Computed values

Crystal; System; Functional; Ground-state q_Bader(Ru) [e]; Bader charge on core-ionised Ru, counting the hole's positive charge [e]
bare Ru(0001) slab; "surface Ru atom (bonded to 9 Ru, and to C of the adsorbate; level with the adsorbate-free surface's top heavy atom) beside intact adsorbed CF3, coverage 0.99 per nm²"; r2SCAN on r2SCAN+rVV10 geometries; 0.07; -0.24